{"compound": "LaScGa2", "space_group": "P4/mmm", "method": "PBEsol", "remark": "without LO-TO splitting", "highest zone-center phonon frequency [cm-1]": 201}
{"compound": "Hf3Ta3Sn2", "space_group": "R32", "method": "optB88-vdW", "density of states within about 0.4 eV of the Fermi level [states/eV per atom]": 1.092, "highest zone-centre vibration of the computed cell [cm⁻¹]": 191.6}
{"compound": "Fe3Pb", "space_group": "P6_3/mmc, No. 194", "method": "EAM (force field)", "volume [Å³/atom]": 16.0}
{"compound": "Sc2BiO2", "space_group": "I4/mmm", "method": "r2SCAN", "lattice constant a [Å]": 3.657, "lattice constant c [Å]": 12.79, "density [g/cm³]": 6.422, "mean distance to the nearest neighbour [Å]": 2.342, "mean distance from Sc to its 4 nearest neighbours [Å]": 2.076}